Calculated properties

Crystal; Symmetry; System; Functional; Remark; Result
CdI2-type ZrTe2; -; Ta on the Zr site (Ta_{Zr}), 1/9 substitution; HSE06+D3(BJ); doubtful: it includes the strain energy of another functional's geometry; substitution energy 2.2 eV
titanium niobium carbide (TiNb4C4); I4/m, tetragonal; -; DFT-r2SCAN; -; density of states N(E) averaged over approximately EF ± 0.4 eV 0.404 states/eV per atom
vanadium tin sulfide (VSn2S6); R-3, rhombohedral; -; rVV10; -; "density of states N(E) averaged over approximately EF ± 0.2 eV 0.466 states/eV per atom; VRH shear modulus G 20.49 GPa; E_Hill 52.68 GPa; elastic constant C11 117.5 GPa; elastic constant C12 34.87 GPa; elastic constant C13 23.63 GPa"
potassium strontium cadmium oxide (K2SrCd2O4); C2/m, monoclinic; (010) face, film thickness 7.4 Å; r2SCAN+D3(BJ)-ATM; -; valence band maximum below the vacuum level 4.1 eV
hafnium platinum aluminum antimonide (Hf2Pt2AlSb); I-42d, tetragonal; (110) face, film thickness 8.8 Å; r2SCAN+D3(BJ); -; WF 4.1 eV
In2Ga2P3As(010); Cm, monoclinic; film thickness 4.0 Å; DFT-PBEsol; -; valence band maximum below the vacuum level 5.6 eV
Zr2ZnIn; Pmmm; -; DFT-PBEsol; -; enthalpy of formation -0.3 eV/atom
Ti-Cu compound TiCu2; P6_3/mmc, hexagonal; (10-10) face, film thickness 8.3 Å; DFT-r2SCAN; -; magnetic moment 0.5 Bohr magnetons per atom
Pd3SbO8; R-3m; neutral He interstitial, 24-atom cell, from the pure elements; DFT-r2SCAN; -; defect formation enthalpy ΔHf 0.4 eV
Ca2HgBr6; C2/m; neutral Br vacancy (next to 2 Ca and 1 Hg), 27-atom cell, from the pure elements; r2SCAN+D3(BJ); -; defect formation enthalpy ΔHf 2.9 eV
cesium rubidium rhodium oxide (Cs3RbRhO4); Cm, monoclinic; -; DFT-PBEsol; -; "threshold energy for strong absorption (10 per micrometer) 1.782 eV; power reflection coefficient at 589 nm 29.30 %; refractive index at 589 nm 2.272; optical extinction coefficient at a wavelength of 589 nm 1.466; refractive index at 193 nm 1.724; optical extinction coefficient at a wavelength of 193 nm 1.021"
Mg-Pt-Ga compound MgPt2Ga; P6_3/mmc, hexagonal; (11-20) face, film thickness 10.6 Å; DFT-r2SCAN; doubtful; density of states N(E) averaged over approximately EF ± 0.2 eV 0.407 states/eV per atom
UGeTe; I4/mmm, tetragonal; Nb on the U site (Nb_{U}), x_Nb = 25%; DFT (LDA); -; "density of states N(E) averaged over approximately EF ± 0.4 eV 1.743 states/eV per atom; electron spin polarization in an energy window around EF 65.22 %; M_tot per cell 5.726 μ_B; largest on-site spin moment 1.720 μ_B"
Rh3Si; I4/mcm; -; DFT-HSE06; -; calculated band gap Eg 0.0 eV
BaB2GeO6; R-3, rhombohedral; -; MACE-MPA-0 (machine-learned potential); -; "VRH shear modulus G 49.62 GPa; E_Hill 128.6 GPa; elastic constant C11 256.9 GPa; elastic constant C12 71.97 GPa; elastic constant C13 72.79 GPa; elastic constant C33 100.2 GPa"
gold tin antimonide (AuSn5Sb4); I4/mmm, tetragonal; neutral Sn self-interstitial (Sn_{i}), supercell size: 30 atoms, reference: pure elements; PET-MAD-S 1.6 (machine-learned potential); -; defect formation enthalpy ΔHf 0.3 eV
chromium silver selenide (CrAg3Se4); P-43m, cubic; Cd on the Ag site (Cd_{Ag}), x_Cd = 8.33%; BEEF-vdW; -; "density of states N(E) averaged over approximately EF ± 0.4 eV 0.525 states/eV per atom; electron spin polarization in an energy window around EF 43.64 %; M_tot per cell 5.393 μ_B; largest on-site spin moment 2.060 μ_B"
Zr3NiCu2Al3; P-62m; (10-10) surface, 11.2 Å film; BEEF-vdW; -; WF 3.6 eV
Zr-Au-Ag compound Zr4AuAg; P4/mmm, tetragonal; (101) face, film thickness 12.5 Å; r2SCAN+rVV10+SOC; -; density of states N(E) averaged over approximately EF ± 0.2 eV 0.769 states/eV per atom
Sr2Au2PAs; P-6m2; (11-20) surface, 11.0 Å film; DFT-r2SCAN; -; "⟨dNN⟩ 2.697 Å; vertical distance between the film's topmost and bottommost nuclei 9.472 Å; shortest nearest-neighbor distance 2.410 Å"
Li2HgSiSe4; I-42m; -; EV93; -; "ε∞ (isotropic average) 6.037; mean long-wavelength refractive index 2.457"
Pd-Cu-Zn compound Pd6CuZn2; Fmmm, orthorhombic; (100) face, film thickness 8.0 Å; HSEsol; -; calculated band gap Eg 0.0 eV
Ca3PbH2; Cmcm; (110) surface, 6.9 Å film; DFT-r2SCAN; -; "vertical distance between the film's topmost and bottommost nuclei 5.772 Å; shortest nearest-neighbor distance 2.197 Å"
tantalum telluride (TaTe2); R3m, rhombohedral; sheet, 3-layer; rVV10; -; WF 5.1 eV
alpha-MoB2; P6/mmm; -; rMS-RPBEl; -; density of states N(E) averaged over approximately EF ± 0.4 eV 0.476 states/eV per atom
In3GaSe2S2; Cm; -; HISS; -; "calculated largest eigenvalue gap in the neighborhood of the Fermi level 2.405 eV; calculated HOMO-LUMO gap 2.405 eV"
zirconium niobium carbide (ZrNb2C2); Immm, orthorhombic; (100) face, film thickness 4.8 Å; DFT-HSE06; doubtful: it includes the strain energy of another functional's geometry; surface formation energy 3.4 J/m²
hafnium titanium telluride (HfTiTe4); P-3m1, trigonal; As on the Te site (As_{Te}) (site 2 of 4), 1/24 substitution; mBEEF; doubtful: it includes the strain energy of another functional's geometry; substitution energy 0.7 eV
Sr2Pd6Ga; C2/m; -; DFT-PBEsol; -; enthalpy of formation -0.6 eV/atom
strontium indium nitride (SrInN); -; (100) film, approximately 10 Å thick, indexed in the ordered unit cell, with Tl on the outermost In sites; DFT-r2SCAN; -; WF 3.2 eV
Ir2Sb2SeS; P2_1, monoclinic; -; DFT (LDA); -; calculated band gap Eg 1.3 eV
barium gallium germanide (Ba4GaGe7); P-6m2, hexagonal; -; DFT-HSE06; -; enthalpy of formation -0.5 eV/atom